Relaxed structures from a DFT study of SiH2(NEt2)2 adsorbed on bare GaAs(110)

They can include metastable forms and reference structures, such as a clean host or a free molecule. Learned potentials proposed many of the starting structures, and made any amorphous part.

A slab (As40C8Ga40H22N2Si), relaxed in r2SCAN+rVV10 with the first 32 atoms held:
113
Lattice="13.8337 0 0 -4.6112 13.0425 0 0 0 32" pbc="T T F"
As 2.446 0.716 5
As 9.363 0.716 5
As 4.752 3.977 5
As 11.668 3.977 5
As 0.14 7.237 5
As 7.057 7.237 5
As 2.446 10.498 5
As 9.363 10.498 5
Ga 2.629 3.032 5.671
Ga 9.546 3.032 5.671
Ga -1.982 6.292 5.671
Ga 4.935 6.292 5.671
Ga 0.324 9.553 5.671
Ga 7.24 9.553 5.671
Ga -4.287 12.814 5.671
Ga 2.629 12.814 5.671
Ga 3.428 0.021 7.158
Ga 10.345 0.021 7.158
As 5.744 0.83 7.238
As 12.66 0.83 7.238
Ga 5.734 3.282 7.158
Ga 12.651 3.282 7.158
As 1.132 4.09 7.238
As 8.049 4.09 7.238
Ga 1.123 6.543 7.158
Ga 8.039 6.543 7.158
As 3.438 7.351 7.238
As 10.355 7.351 7.238
Ga 3.428 9.803 7.158
Ga 10.345 9.803 7.158
As -1.173 10.612 7.238
As 5.744 10.612 7.238
Ga 6.905 0.018 9.242
As 2.335 0.801 9.229
As 9.215 0.847 9.196
Ga 2.336 3.261 9.217
As 11.516 4.072 9.214
Ga 4.62 6.508 9.219
Ga 11.505 6.526 9.246
As -0.006 7.333 9.222
As 6.948 7.29 9.244
Ga 6.929 9.746 9.207
Ga -0.012 9.789 9.233
As 2.307 10.601 9.221
As 9.245 10.571 9.23
Ga -4.596 13.032 9.216
Ga 9.18 3.304 9.306
As 4.664 4.053 9.252
As 5.715 10.648 11.123
Ga 10.345 0.04 11.203
As 12.661 0.83 11.179
Ga 12.646 3.274 11.241
As 1.113 4.096 11.162
As 3.405 7.361 11.176
As -1.179 10.614 11.235
Ga 3.439 0.027 11.307
As 5.754 0.841 11.261
Ga 1.103 6.541 11.275
Ga 8.029 6.503 11.344
As 10.346 7.332 11.27
Ga 3.42 9.805 11.272
Ga 10.345 9.789 11.307
Ga 5.783 3.304 11.354
As 8.128 4.04 11.43
Ga 2.567 3.05 12.748
Ga 7.203 9.684 12.71
Ga -1.959 6.247 12.804
Ga 4.869 6.331 12.765
Ga 0.325 9.534 12.778
Ga -4.296 12.841 12.76
Ga 2.661 12.767 12.774
Ga 9.542 3.003 13.267
As 9.44 0.56 13.382
As 2.427 0.743 13.449
As 11.812 3.923 13.423
As 6.943 7.402 13.389
As 2.45 10.461 13.448
As 9.334 10.534 13.441
As 4.654 4.019 13.453
As 0.153 7.224 13.454
H 6.962 4.865 14.431
H 9.381 5.732 14.362
H 7.005 2.547 14.761
Si 8.235 5.154 15.102
N 8.819 3.442 15.283
H 8.14 1.471 15.558
H 11.061 1.697 15.583
C 7.721 2.478 15.586
H 8.947 8.495 15.884
H 10.671 4.132 15.957
C 9.923 3.406 16.291
C 10.593 2.062 16.497
H 5.942 5.748 16.461
N 8 5.998 16.562
H 10.038 6.382 16.709
H 6.432 7.402 16.732
H 9.899 1.3 16.851
C 6.993 2.697 16.901
H 6.473 3.655 16.924
C 9.023 8.255 16.947
H 6.243 1.912 17.017
C 6.659 6.364 17.012
H 9.524 3.776 17.241
C 9.108 6.749 17.155
H 11.374 2.177 17.251
H 9.916 8.741 17.342
H 8.159 8.688 17.454
H 7.663 2.648 17.76
H 9.18 6.52 18.225
C 6.45 6.181 18.508
H 6.683 5.16 18.816
H 5.412 6.393 18.77
H 7.08 6.86 19.086

A slab (As40C8Ga40H22N2Si), relaxed in r2SCAN+rVV10 with the first 32 atoms held:
113
Lattice="13.8337 0 0 -4.6112 13.0425 0 0 0 32" pbc="T T F"
As 2.446 0.716 5
As 9.363 0.716 5
As 4.752 3.977 5
As 11.668 3.977 5
As 0.14 7.237 5
As 7.057 7.237 5
As 2.446 10.498 5
As 9.363 10.498 5
Ga 2.629 3.032 5.671
Ga 9.546 3.032 5.671
Ga -1.982 6.292 5.671
Ga 4.935 6.292 5.671
Ga 0.324 9.553 5.671
Ga 7.24 9.553 5.671
Ga -4.287 12.814 5.671
Ga 2.629 12.814 5.671
Ga 3.428 0.021 7.158
Ga 10.345 0.021 7.158
As 5.744 0.83 7.238
As 12.66 0.83 7.238
Ga 5.734 3.282 7.158
Ga 12.651 3.282 7.158
As 1.132 4.09 7.238
As 8.049 4.09 7.238
Ga 1.123 6.543 7.158
Ga 8.039 6.543 7.158
As 3.438 7.351 7.238
As 10.355 7.351 7.238
Ga 3.428 9.803 7.158
Ga 10.345 9.803 7.158
As -1.173 10.612 7.238
As 5.744 10.612 7.238
Ga 0.006 0.001 9.228
Ga 6.912 0.013 9.241
As 2.331 0.803 9.232
As 9.237 0.806 9.224
Ga 2.307 3.262 9.229
Ga 9.215 3.263 9.238
As 4.63 4.062 9.232
As 11.537 4.065 9.225
Ga 4.613 6.52 9.226
Ga 11.519 6.522 9.235
As 0.009 7.328 9.228
As 6.938 7.316 9.232
Ga -0.003 9.786 9.233
Ga 6.919 9.772 9.226
As 2.318 10.596 9.229
As 9.241 10.584 9.231
As 12.661 0.834 11.21
As 1.118 4.093 11.209
As 8.063 4.072 11.24
As 10.354 7.346 11.239
As 3.42 7.369 11.2
As -1.172 10.613 11.232
As 5.746 10.609 11.207
Ga 3.442 0.024 11.303
Ga 10.353 0.016 11.279
As 5.758 0.835 11.256
Ga 5.743 3.292 11.304
Ga 12.637 3.287 11.295
Ga 1.115 6.543 11.294
Ga 8.042 6.522 11.302
Ga 3.428 9.816 11.295
Ga 10.347 9.798 11.301
Ga 2.609 3.04 12.774
Ga -1.978 6.282 12.803
Ga 4.912 6.326 12.761
Ga 0.328 9.551 12.793
Ga 7.238 9.555 12.775
Ga -4.298 12.815 12.779
Ga 2.659 12.813 12.823
Ga 9.475 3.055 12.938
As 2.434 0.725 13.45
As 9.42 0.671 13.434
As 4.714 4.023 13.436
As 11.684 3.965 13.449
As 7.036 7.241 13.446
As 0.145 7.236 13.461
As 2.451 10.489 13.466
As 9.357 10.499 13.458
H 8.45 3.613 14.44
H 6.529 2.245 14.707
H 10.132 6.435 15.045
H 6.797 0.622 15.343
C 6.594 1.669 15.635
H 4.462 1.376 15.686
H 9.124 7.57 15.932
Si 8.764 3.439 15.951
C 9.967 6.884 16.029
H 10.192 3.076 16.083
H 6.536 4.979 16.294
H 10.85 7.468 16.299
C 5.253 1.728 16.351
N 7.701 2.196 16.412
H 5.022 2.753 16.648
H 7.24 6.537 16.643
N 8.577 4.923 16.749
H 4.581 12.99 16.864
C 7.244 5.489 16.958
H 10.6 5.163 17.149
C 9.709 5.791 17.061
H 2.901 12.523 17.144
H 5.242 1.097 17.241
C 8.344 0.065 17.541
C 7.978 1.535 17.689
H 9.548 6.245 18.046
H 8.806 2.069 18.168
H 7.121 1.646 18.364
C 6.773 5.358 18.399
H 5.789 5.813 18.527
H 3.998 12.686 18.512
H 6.707 4.306 18.681
H 7.462 5.851 19.087

A slab (As40C8Ga40H22N2Si), relaxed in r2SCAN+rVV10 with the first 32 atoms held:
113
Lattice="13.8337 0 0 -4.6112 13.0425 0 0 0 32" pbc="T T F"
As 2.446 0.716 5
As 9.363 0.716 5
As 4.752 3.977 5
As 11.668 3.977 5
As 0.14 7.237 5
As 7.057 7.237 5
As 2.446 10.498 5
As 9.363 10.498 5
Ga 2.629 3.032 5.671
Ga 9.546 3.032 5.671
Ga -1.982 6.292 5.671
Ga 4.935 6.292 5.671
Ga 0.324 9.553 5.671
Ga 7.24 9.553 5.671
Ga -4.287 12.814 5.671
Ga 2.629 12.814 5.671
Ga 3.428 0.021 7.158
Ga 10.345 0.021 7.158
As 5.744 0.83 7.238
As 12.66 0.83 7.238
Ga 5.734 3.282 7.158
Ga 12.651 3.282 7.158
As 1.132 4.09 7.238
As 8.049 4.09 7.238
Ga 1.123 6.543 7.158
Ga 8.039 6.543 7.158
As 3.438 7.351 7.238
As 10.355 7.351 7.238
Ga 3.428 9.803 7.158
Ga 10.345 9.803 7.158
As -1.173 10.612 7.238
As 5.744 10.612 7.238
Ga 6.924 0.003 9.227
Ga 13.827 0.006 9.24
As 2.318 0.804 9.226
As 9.246 0.803 9.233
Ga 2.297 3.261 9.236
Ga 9.226 3.26 9.227
As 4.62 4.066 9.228
As 11.549 4.061 9.231
Ga -2.305 6.517 9.227
Ga 4.608 6.524 9.233
As 0.018 7.324 9.231
As 6.929 7.333 9.23
Ga 0.001 9.783 9.231
Ga 6.914 9.791 9.236
As 2.327 10.586 9.231
As 9.237 10.591 9.226
As 5.743 0.831 11.21
As 12.681 0.819 11.242
As 1.131 4.085 11.241
As 8.036 4.104 11.205
As 3.438 7.353 11.229
As 10.353 7.359 11.208
As -1.178 10.617 11.214
As 5.753 10.616 11.242
Ga 3.427 0.028 11.292
Ga 10.365 0.03 11.303
Ga 5.73 3.281 11.292
Ga 12.649 3.266 11.302
Ga 1.124 6.537 11.301
Ga 8.041 6.552 11.296
Ga 3.439 9.806 11.3
Ga 10.341 9.81 11.293
Ga 2.644 3.019 12.795
Ga 9.524 3.053 12.768
Ga -1.991 6.3 12.772
Ga 4.941 6.293 12.789
Ga 0.312 9.555 12.779
Ga 7.259 9.557 12.811
Ga 2.623 12.818 12.779
Ga -4.36 12.867 12.962
As 2.482 0.706 13.443
As 9.347 0.746 13.446
As 11.64 3.988 13.444
As 9.394 10.474 13.446
As 4.761 3.978 13.459
As 0.13 7.239 13.456
As 7.061 7.236 13.464
As 2.434 10.502 13.451
H 13.166 0.376 14.467
H 6.01 11.068 14.707
H 0.299 2.582 14.996
C 5.648 11.031 15.741
H 4.571 11.207 15.71
Si 13.423 0.13 16.002
H -3.632 12.666 16.04
H 10.708 0.039 16.146
C 0.137 2.785 16.062
H -0.458 3.702 16.088
H 5.811 10.027 16.135
H 2.003 3.85 16.316
H 7.993 9.879 16.454
N 13.188 1.687 16.631
H 2.115 2.117 16.649
N 7.791 11.974 16.618
C 6.335 12.103 16.572
H 10.483 2.256 16.693
C 1.478 2.997 16.755
H 11.354 3.766 16.94
H 9.405 10.733 17.022
C 8.318 10.698 17.106
C 11.099 2.811 17.403
H 5.924 12.098 17.59
C 12.346 2.017 17.775
H 1.345 3.199 17.819
H 12.057 1.083 18.264
H 10.5 3.02 18.292
H -0.897 2.58 18.51
C 7.923 10.403 18.546
H 6.843 10.282 18.654
H 8.391 9.475 18.878
H 8.244 11.209 19.209
